Simulation summary

Within r²SCAN, Cr3Si-type Nb3Sb is found to have a PDOS(EF) of niobium 4d orbitals per eV per atom of Nb of 0.41, a PDOS(EF) of antimony 5s orbitals per eV per atom of Sb of 0.006 and a PDOS(EF) of antimony 5p orbitals per eV per atom of Sb of 0.025.

Within r²SCAN, ScZrCu2 (space group P4/mmm) is found to have a d ln μ/d ln V of the magnetic moment μ of -0.11 and a modulus of hydrostatic compression of 107 GPa.

Within r2SCAN+U, RaV2P4O14 (space group No. 2) is found to have a P–O nearest-neighbor distance of 1.50 Å, a V–O nearest-neighbor distance of 1.95 Å and a Ra–O nearest-neighbor distance of 2.84 Å.

Within r²SCAN, Sr2YPd4Sb3 (space group P-4m2) is found to have a Sb 5p orbital occupancy per atom of 3.9 and a Sb 5p-band center vs. EF (occupied states) of -3.17 eV.

Within r²SCAN, Zn2Cu2CaSr (space group No. 164) is found to have a ratio of absorption cross-section to particle volume for a small sphere suspended in water at wavelengths of 400 to 700 nm of 29 μm²/μm³ and a ratio of absorption cross-section to particle volume for a small sphere suspended in water at wavelengths of 700 to 1350 nm of 6.4 μm²/μm³.

Within r²SCAN, Co4Sc3P4 (space group No. 71) is found to have a bulk modulus of 163 GPa.

Within r2SCAN+rVV10, SnCd2SiAs4 (space group No. 121) is found to have a PDOS(EF) of cadmium 4d orbitals per eV per atom of Cd of 0.002, a PDOS(EF) of tin 5s orbitals per eV per atom of Sn of 0.001, a PDOS(EF) of tin 5p orbitals per eV per atom of Sn of 0.001, a PDOS(EF) of silicon 3p orbitals per eV per atom of Si of 0.001, a PDOS(EF) of arsenic 4s orbitals per eV per atom of As of 0.00 and a PDOS(EF) of arsenic 4p orbitals per eV per atom of As of 0.026.

Within r²SCAN, CaNiPdSi2 (space group I-4m2) is found to have a ratio of absorption cross-section to particle volume for a small sphere suspended in water at wavelengths of 400 to 700 nm of 26 μm²/μm³ and a ratio of absorption cross-section to particle volume for a small sphere suspended in water at wavelengths of 700 to 1350 nm of 5.9 μm²/μm³.

NbAg3I2F6 (space group No. 12) was studied in r²SCAN, where its V/N equals 21 Å3/atom.

Mn2BiNaCl8 (space group No. 10) was studied in r2SCAN+U+rVV10, where its V/N equals 25 Å3/atom.

Cs2NiCrSe4 (space group C2/c) was studied in r2SCAN+rVV10, where its V/N equals 30 Å3/atom.

Within r²SCAN, In4Pt2Gd5 (space group No. 55) is found to have an elastic stiffness constant C11 of 106 GPa, an elastic stiffness constant C12 of 50.0 GPa, an elastic stiffness constant C13 of 59.8 GPa, an elastic stiffness constant C22 of 129 GPa, an elastic stiffness constant C23 of 50.4 GPa and an elastic stiffness constant C33 of 104 GPa.

Within r²SCAN, Ni4NaS2 (space group No. 65) is found to have a Ni 3d orbital occupancy per atom of 8.8, a Ni 3d-band center vs. EF (occupied states) of -2.19 eV, a S 3p orbital occupancy per atom of 4.8 and a S 3p-band center vs. EF (occupied states) of -5.09 eV.

Within r²SCAN, HfPd4Zn3 (space group Pmma) is found to have a PDOS(EF) of hafnium 5d orbitals per eV per atom of Hf of 0.68, a PDOS(EF) of palladium 4d orbitals per eV per atom of Pd of 0.14 and a PDOS(EF) of zinc 3d orbitals per eV per atom of Zn of 0.006.

Within r²SCAN, Cu6GeMoS8 (space group P63mc) is found to have a shear modulus of 28.8 GPa, a Young's modulus of 75.5 GPa, a transverse contraction ratio of 0.31, a D_calc of 4.45 g/cc, a modulus of hydrostatic compression of 66.5 GPa and an elastic anisotropy index Aᵁ of 0.11.

Ba2Rh2Sn2N (space group C2/m) was studied in r²SCAN, where its elastic stiffness constant C46 equals 4.5 GPa.

Within r²SCAN, Sc2Zn3In3 (space group P-6m2) is found to have an ε2 at 3 eV excluding the intraband (Drude) term of 17 and an ε2 at 5 eV excluding the intraband (Drude) term of 8.3.

TiMnMg14O16 (space group No. 47) was studied in r2SCAN+U, where its Mg–O nearest-neighbor distance equals 2.03 Å, its Ti–O nearest-neighbor distance equals 2.11 Å and its Mn–O nearest-neighbor distance equals 2.12 Å.

Ti3Co2Ni (space group P-3m1) was studied in r²SCAN, where its Ti 3d orbital occupancy per atom equals 3.0, its Ti 3d-band center vs. EF (occupied states) equals -2.23 eV, its Co 3d orbital occupancy per atom equals 7.8, its Co 3d-band center vs. EF (occupied states) equals -2.64 eV, its Ni 3d orbital occupancy per atom equals 8.8 and its Ni 3d-band center vs. EF (occupied states) equals -2.58 eV.

Gd2O3 (space group No. 167) was studied in r²SCAN, where its net magnetization equals 0.0 μB per atom.

Zn4Ag3MgLa2 (space group No. 115) was studied in r²SCAN, where its V/N equals 21 Å3/atom.

Within r²SCAN, Zr2N2Se (space group Immm) is found to have a V/N of 18 Å3/atom.

RhNiSrGe2 (space group No. 129) was studied in r²SCAN, where its plasma frequency equals 4.04 eV, its r.m.s. Fermi speed equals 5.22 ×10⁵ m/s, its ρ0 × λ equals 16.6 ×10⁻¹⁶ Ω m², its minimum plasma frequency equals 3.28 eV, its max. plasma freq. equals 4.37 eV and its ρλ along the most favorable axis equals 13.8 ×10⁻¹⁶ Ω m².

Within r²SCAN, Zn2Pd3Ca3 (space group No. 63) is found to have a V/N of 21 Å3/atom.